Simulation summary

[PET-OMat-S (machine-learned potential)] Co₆BGa₂ [P-62m, hexagonal]: lowest optical phonon at the zone centre (negative if imaginary) = 71.02 cm⁻¹
[MACE-MPA-0 (machine-learned potential)] CsGeO₆Cl [P312, trigonal]: lowest optical phonon at the zone centre (negative if imaginary) = -92.02 cm⁻¹
[r2SCAN] Mn2Ru3Pt2Ni3 [P4/mmm] (remark: doubtful): lowest optical phonon at the zone centre (negative if imaginary) = 53.80 cm⁻¹
[HSE06] MoAu₃ [R-3m, rhombohedral]: lowest optical phonon at the zone centre (negative if imaginary) = 38.15 cm⁻¹